zinc-blende GaP (F-43m), S on P's site, charge +1, no free-carrier scattering, 1e20 defects/cm³; r2SCAN + T-matrix and Boltzmann transport (remark: this method missed its lab check on dopants that give free carriers); lattice thermal conductivity at 300 K (with only the defect's mass change) 104 W/(m K)
AlN, B interstitial, charge +3, no free-carrier scattering, 1e20 defects/cm³; PBEsol (partly with r2SCAN force constants) + T-matrix and Boltzmann transport (remark: the same calculation in r2SCAN missed its lab check on dopants that give free carriers; the defect's scattering is probably a little low; from a small supercell, whose images affect the defect strongly); lattice thermal conductivity at 300 K (perpendicular to c) 119 W/(m K); lattice thermal conductivity at 300 K (along c) 117 W/(m K)
4H-SiC, Si-site Pt, 4H polytype, hexagonal (h) Si site, charge -1, 3 unpaired electrons, no free-carrier scattering, 1e20 defects/cm³; PBEsol (partly with r2SCAN force constants) + T-matrix and Boltzmann transport (remark: the same calculation in r2SCAN missed its lab check on dopants that give free carriers; the defect's scattering is probably a little low; leaves out scattering by the defect's spin or reorientation; from a small supercell, whose images affect the defect strongly); lattice thermal conductivity at 300 K (perpendicular to c) 132 W/(m K); lattice thermal conductivity at 300 K (along c) 118 W/(m K)
AlAs, As-site Sn, charge -1, no free-carrier scattering, 1e20 defects/cm³; HSE06 (partly with r2SCAN force constants) + T-matrix and Boltzmann transport (remark: the same calculation in r2SCAN missed its lab check on dopants that give free carriers); lattice thermal conductivity at 300 K (with only the defect's mass change) 62.3 W/(m K)
rutile SnO2 (P42/mnm), Sc on Sn's site, charge -1, no free-carrier scattering, 1e20 defects/cm³, averaged over directions; HSE06 (partly with r2SCAN force constants) + T-matrix and Boltzmann transport (remark: the same calculation in r2SCAN missed its lab check on dopants that give free carriers; the defect's scattering is probably a little low); lattice thermal conductivity at 300 K (free paths limited by boundaries to 20 nm) 11.4 W/(m K); lattice thermal conductivity at 300 K (free paths limited by boundaries to 100 nm) 21.5 W/(m K); lattice thermal conductivity at 300 K (free paths limited by boundaries to 1000 nm) 33.7 W/(m K)
alpha-Al2O3 (R-3c), H on O's site, charge -1, H relaxed off the site, like an interstitial beside a vacancy, no free-carrier scattering, averaged over directions; HSE06 (partly with r2SCAN force constants) + T-matrix and Boltzmann transport (remark: the same calculation in r2SCAN missed its lab check on dopants that give free carriers; the defect's scattering is probably a little low); lattice thermal conductivity at 300 K (1e17 defects/cm³) 37.3 W/(m K); lattice thermal conductivity at 300 K (1e18 defects/cm³) 37.2 W/(m K); lattice thermal conductivity at 300 K (1e19 defects/cm³) 35.9 W/(m K); lattice thermal conductivity at 300 K (1e20 defects/cm³) 28.5 W/(m K); lattice thermal conductivity at 300 K (1e21 defects/cm³) 14.3 W/(m K)
beta-Ga2O3, Ga-site La, octahedral Ga site, neutral, 1e20 defects/cm³, axes b < c < a; PBEsol (partly with r2SCAN force constants) + T-matrix and Boltzmann transport (remark: the same calculation in r2SCAN missed its lab check); lattice thermal conductivity at 300 K (along a) 8.93 W/(m K); lattice thermal conductivity at 300 K (along b) 14.8 W/(m K); lattice thermal conductivity at 300 K (perpendicular to a and b) 11.0 W/(m K)
GaN, Zn interstitial, charge +2, no free-carrier scattering, 1e20 defects/cm³; r2SCAN + T-matrix and Boltzmann transport (remark: this method missed its lab check on dopants that give free carriers; the defect's scattering is probably a little low); lattice thermal conductivity at 300 K (perpendicular to c) 101 W/(m K); lattice thermal conductivity at 300 K (along c) 96.5 W/(m K)
β-Si3N4, Si-site As, charge -1, As relaxed off the site, like an interstitial beside a vacancy, no free-carrier scattering, averaged over directions; PBEsol (partly with r2SCAN force constants) + T-matrix and Boltzmann transport (remark: the same calculation in r2SCAN missed its lab check on dopants that give free carriers; the defect's scattering is probably a little low; may not be converged in the phonon mesh; this method makes the pure crystal's conductivity far too high); lattice thermal conductivity at 300 K (1e17 defects/cm³) 162 W/(m K); lattice thermal conductivity at 300 K (1e18 defects/cm³) 158 W/(m K); lattice thermal conductivity at 300 K (1e19 defects/cm³) 132 W/(m K); lattice thermal conductivity at 300 K (1e20 defects/cm³) 67.8 W/(m K); lattice thermal conductivity at 300 K (1e21 defects/cm³) 25.2 W/(m K)
Ge, substitutional Br, charge +1, no free-carrier scattering, 1e20 defects/cm³; r2SCAN + T-matrix and Boltzmann transport (remark: this method missed its lab check on dopants that give free carriers; rough, as its electronic state depends on the k-points; rough, as an atom is too loosely held to be harmonic); lattice thermal conductivity at 300 K (with only the defect's mass change) 60.2 W/(m K); lattice thermal conductivity at 300 K (with only the defect's force-constant change) 28.3 W/(m K)
ZnTe; HSE06 (partly with r2SCAN force constants) + Boltzmann transport (3- and 4-phonon and isotope scattering) (remark: well above measurements, though those samples conduct poorly); lattice thermal conductivity at 300 K (free paths limited by boundaries to 20 nm) 2.94 W/(m K); lattice thermal conductivity at 300 K (free paths limited by boundaries to 100 nm) 6.39 W/(m K); lattice thermal conductivity at 300 K (free paths limited by boundaries to 1000 nm) 12.6 W/(m K)
ZnInGaO4 (R3m), Zn-site Ta, ordered model, charge +3, no free-carrier scattering, 1e20 defects/cm³, averaged over directions; HSE06 (partly with r2SCAN force constants) + T-matrix and Boltzmann transport (remark: the same calculation in r2SCAN missed its lab check on dopants that give free carriers; the defect's scattering is probably a little low; the real, disordered material conducts heat much less well); lattice thermal conductivity at 300 K (free paths limited by boundaries to 20 nm) 4.54 W/(m K); lattice thermal conductivity at 300 K (free paths limited by boundaries to 100 nm) 6.96 W/(m K); lattice thermal conductivity at 300 K (free paths limited by boundaries to 1000 nm) 11.0 W/(m K)
C (Fd-3m), Fe on C's site, neutral, 1e20 defects/cm³; PBEsol (partly with r2SCAN force constants) + T-matrix and Boltzmann transport (remark: the same calculation in r2SCAN missed its lab check; from a small supercell, whose images affect the defect strongly); lattice thermal conductivity at 300 K (free paths limited by boundaries to 20 nm) 64.6 W/(m K); lattice thermal conductivity at 300 K (free paths limited by boundaries to 100 nm) 175 W/(m K); lattice thermal conductivity at 300 K (free paths limited by boundaries to 1000 nm) 338 W/(m K)
cubic BN, Mg interstitial, charge +2, no free-carrier scattering, 1e20 defects/cm³; PBEsol (partly with r2SCAN force constants) + T-matrix and Boltzmann transport (remark: the same calculation in r2SCAN missed its lab check on dopants that give free carriers; the defect's scattering is probably a little low; from a small supercell, whose images affect the defect strongly); lattice thermal conductivity at 300 K (free paths limited by boundaries to 20 nm) 49.6 W/(m K); lattice thermal conductivity at 300 K (free paths limited by boundaries to 100 nm) 103 W/(m K); lattice thermal conductivity at 300 K (free paths limited by boundaries to 1000 nm) 169 W/(m K)
monoclinic HfO2, Fe interstitial, charge +3, 3 unpaired electrons, no free-carrier scattering, 1e20 defects/cm³, axes a < b < c; PBEsol (partly with r2SCAN force constants) + T-matrix and Boltzmann transport (remark: the same calculation in r2SCAN missed its lab check on dopants that give free carriers; the defect's scattering is probably a little low; leaves out scattering by the defect's spin or reorientation; the host's anharmonic force constants fit less well than usual); lattice thermal conductivity at 300 K (along a) 10.3 W/(m K); lattice thermal conductivity at 300 K (along b) 11.5 W/(m K); lattice thermal conductivity at 300 K (perpendicular to a and b) 8.94 W/(m K)
MgO, Mg-site Nb, neutral, 3 unpaired electrons, 1e20 defects/cm³; r2SCAN + T-matrix and Boltzmann transport (remark: this method missed its lab check; leaves out scattering by the defect's spin or reorientation); lattice thermal conductivity at 300 K (free paths limited by boundaries to 20 nm) 16.4 W/(m K); lattice thermal conductivity at 300 K (free paths limited by boundaries to 100 nm) 24.7 W/(m K); lattice thermal conductivity at 300 K (free paths limited by boundaries to 1000 nm) 32.3 W/(m K)
zinc-blende GeSi (F-43m), Cr on Si's site, ordered model, neutral, 2 unpaired electrons; HSE06 (partly with r2SCAN force constants) + T-matrix and Boltzmann transport (remark: the same calculation in r2SCAN missed its lab check; leaves out scattering by the defect's spin or reorientation; from a small supercell, whose images affect the defect strongly; the real, disordered material conducts heat much less well); lattice thermal conductivity at 300 K (1e17 defects/cm³) 132 W/(m K); lattice thermal conductivity at 300 K (1e18 defects/cm³) 124 W/(m K); lattice thermal conductivity at 300 K (1e19 defects/cm³) 94.0 W/(m K); lattice thermal conductivity at 300 K (1e20 defects/cm³) 46.4 W/(m K); lattice thermal conductivity at 300 K (1e21 defects/cm³) 16.5 W/(m K)
ZnO, O-site F, charge +1, no free-carrier scattering, 1e20 defects/cm³; HSE06 (partly with r2SCAN force constants) + T-matrix and Boltzmann transport (remark: the same calculation in r2SCAN missed its lab check on dopants that give free carriers; the defect's scattering is probably a little low); lattice thermal conductivity at 300 K (perpendicular to c) 44.7 W/(m K); lattice thermal conductivity at 300 K (along c) 44.8 W/(m K)
cubic BAs (F-43m), interstitial O, neutral, 1e20 defects/cm³; PBEsol (partly with r2SCAN force constants) + T-matrix and Boltzmann transport (remark: the same calculation in r2SCAN missed its lab check; from a small supercell, whose images affect the defect strongly; rough, as an atom is too loosely held to be harmonic); lattice thermal conductivity at 300 K (free paths limited by boundaries to 20 nm) 19.8 W/(m K); lattice thermal conductivity at 300 K (free paths limited by boundaries to 100 nm) 58.2 W/(m K); lattice thermal conductivity at 300 K (free paths limited by boundaries to 1000 nm) 131 W/(m K)
cubic BP, B-site Mo, charge +1, 2 unpaired electrons, no free-carrier scattering; HSE06 (partly with r2SCAN force constants) + T-matrix and Boltzmann transport (remark: the same calculation in r2SCAN missed its lab check on dopants that give free carriers; leaves out scattering by the defect's spin or reorientation; rough, as it's largely extrapolated to long waves; from a small supercell, whose images affect the defect strongly); lattice thermal conductivity at 300 K (1e21 defects/cm³) 38.9 W/(m K)
rutile GeO2, Ge-site Hf, neutral, 1e20 defects/cm³, averaged over directions; HSE06 (partly with r2SCAN force constants) + T-matrix and Boltzmann transport (remark: the same calculation in r2SCAN missed its lab check); lattice thermal conductivity at 300 K (free paths limited by boundaries to 20 nm) 13.1 W/(m K); lattice thermal conductivity at 300 K (free paths limited by boundaries to 100 nm) 21.2 W/(m K); lattice thermal conductivity at 300 K (free paths limited by boundaries to 1000 nm) 30.0 W/(m K)
Si, substitutional Pb, neutral; PBEsol (partly with r2SCAN force constants) + T-matrix and Boltzmann transport (remark: the same calculation in r2SCAN missed its lab check); lattice thermal conductivity at 300 K (1e17 defects/cm³) 129 W/(m K); lattice thermal conductivity at 300 K (1e18 defects/cm³) 119 W/(m K); lattice thermal conductivity at 300 K (1e19 defects/cm³) 96.6 W/(m K); lattice thermal conductivity at 300 K (1e20 defects/cm³) 51.1 W/(m K)
GaAs, Ga-site Sr, charge -1, Sr relaxed off the site, no free-carrier scattering, 1e20 defects/cm³; r2SCAN + T-matrix and Boltzmann transport (remark: this method missed its lab check on dopants that give free carriers; rough, as an atom is too loosely held to be harmonic); lattice thermal conductivity at 300 K (with only the defect's mass change) 41.2 W/(m K)